Within r²SCAN, Pd dissolved in cubic Al2Pt (Fm-3m) (rich limits set by the pure elements or spontaneous vacancies, ignoring other compounds) (remark: this method missed its lab check) is found to have an equilibrium activation energy of diffusion by Al vacancies, from its most stable site (Pt-rich) of 1.91 eV and an equilibrium activation energy of diffusion by Al vacancies, from its most stable site (Al-rich) of 6.33 eV.

Within RPBE on r²SCAN geometries, Rh dissolved in cubic AlRu (Pm-3m) (rich limits set by the pure elements or spontaneous vacancies, ignoring other compounds) (remark: the same calculation in r2SCAN missed its lab check; this route is in doubt) is found to have an equilibrium activation energy of diffusion by Al vacancies, from its most stable site (Ru-rich) of 6.76 eV and an equilibrium activation energy of diffusion by Al vacancies, from its most stable site (Al-rich) of 10.57 eV.